Calculated properties

crystal	case	method	remark	As 3d BE shift vs. pristine crystal [eV]	initial-state component of the arsenic 3d XPS chemical shift, referenced to the defect-free host [eV]	screening contribution to the As 3d binding-energy shift with respect to the pristine crystal [eV]
GaAs	pair made of an arsenic antisite on the gallium site and a gallium antisite on the arsenic site, charge 0, atom: As with 1 Ga at 2.49 Å and 3 As at 2.49 Å, part of the defect	r2SCAN ΔSCF	such values missed their lab check; one k-point can split like atoms by about 0.3 eV	1.37	1.54	-0.17